Within r²SCAN on HSE06 geometries, substitutional tantalum on the hafnium site complexed with substitutional indium on the hafnium site ($\mathrm{Ta_{Hf}}$–$\mathrm{In_{Hf}}$) in monoclinic hafnium oxide (+1 charge state, S = 1/2, symmetry close to C1) is found to have a summed spin population Σρ(Hf) of -0.04 electrons, a summed spin population Σρ(In) of 0.00 electrons, a summed spin population Σρ(O) of 1.05 electrons and a summed spin population Σρ(Ta) of 0.00 electrons.